Ba1 Fe2 Se3 in Amm2, #38
functional: r²SCAN
net magnetic moment μ: 0.00 μ_B/atom

AgNbO3 (silver niobate) in R3c, #161
functional: r2SCANh
net magnetic moment μ: 0.00 μ_B/atom

Cl1 O3 Re1 in Pmn2_1, #31
functional: r2SCAN+rVV10
net magnetic moment μ: 0.00 μ_B/atom

Fe5 O12 Si3 in R-3c, #167
functional: r2SCAN+U
remark: the magnetic order is undecided
net magnetic moment μ: 0.45 μ_B/atom

H3 Na3 O2 in Ama2, #40
functional: GGA-PBE
net magnetic moment μ: 0.00 μ_B/atom

MnRhGe in Pnma
functional: r2SCAN+rVV10
net magnetic moment μ: 1.30 μ_B/atom

Si1 Te6 Y3 in P2/m, #10
functional: r2SCAN+rVV10
net magnetic moment μ: 0.00 μ_B/atom

BaCu2SiP3 in Ama2
functional: r²SCAN
net magnetic moment μ: 0.00 μ_B/atom

Al2 Cl4 Li2 S1 Se1 in Cc, #9
functional: r2SCAN+rVV10
net magnetic moment μ: 0.00 μ_B/atom

Ag2 Br1 Cl3 in R-3m, #166
functional: r²SCAN
net magnetic moment μ: 0.00 μ_B/atom

MoFe3 in P63/mmc
functional: GGA-PBEsol
net magnetic moment μ: 0.27 μ_B/atom

Au2 Cs1 P1 in P4/nmm, #129
functional: r2SCAN+rVV10
net magnetic moment μ: 0.00 μ_B/atom